{"formula": "S substituting for Si at the Σ3 (112)[1-10] symmetric tilt grain boundary in fluorite CoSi2", "case": "substituting for Si 1.2 Å from the boundary plane, one solute atom per 1.04 nm²", "xc": "r²SCAN", "remark": "not checked against measurements", "segregation energy from a substitutional site in bulk CoSi2 (negative if bound) [eV]": -0.10}